When a sheet of SnHfSe3 [P21/m] (1 layer) is calculated with HSE06, the VBM depth below vacuum is 5.26 eV. When a sheet of monoclinic diindium pentatelluride [C2/m] (3 layers) is calculated with r²SCAN+D3(BJ), the VBM depth below vacuum is 5.11 eV.